Q: What does transition-state theory on r2SCAN+rVV10 give for one NO molecule in vitreous TiSi2O6 (at one cell's bottleneck, in a ring of 3 Ti, 4 Si and 7 O atoms, centred 2.12 Å from the nearest atom of the undisturbed glass, closest contact O to O 2.47 Å) (remark: not checked against measurements; a learned potential made the glass; the search can miss sites where the gas takes an electron or reacts; the top is approximate, as no saddle converged; uncertain by an order of magnitude or more; a real film may be far more permeable)?
A: The log10 of the permeability in mol/(m s Pa) (that cell's, dilute gas, 200 °C) is -24.0, the log10 of the permeability in mol/(m s Pa) (that cell's, dilute gas, 400 °C) is -21.3 and the log10 of the permeability in mol/(m s Pa) (that cell's, dilute gas, 900 °C) is -18.5.